Simulation summary

rhombohedral La3Pt2 (R-3), geometry optimized at the r²SCAN level
functional: HSE06 + Boltzmann transport with a constant mean free path
remark: not checked against measurements
transverse orbital magnetoresistance Δρ/ρ (averaged over three axes, with field times mean free path at 100 T nm): 6.5 %
transverse orbital magnetoresistance Δρ/ρ (averaged over three axes, with field times mean free path at 1000 T nm): 130 %
longitudinal orbital magnetoresistance Δρ/ρ (averaged over three axes, with field times mean free path at 100 T nm): 3.7 %
longitudinal orbital magnetoresistance Δρ/ρ (averaged over three axes, with field times mean free path at 1000 T nm): 59 %